DFT results

Formula  Space group  Functional  Remark  Mixing energy relative to SiS$_{2}$ and SiTe$_{2}$ in the Ibam structure [meV per atom]
Si4TeS7  P1  r²SCAN+D3(BJ)  doubtful: the cell and its end members may not have kept one structure  15.86